Calculations on SrZn<sub>2</sub>P<sub>2</sub> in P-3m1, No. 164 with AFQMC on cohesion (against r2SCAN) yield an AFQMC correction to the cohesive energy of -0.03 eV atom⁻¹.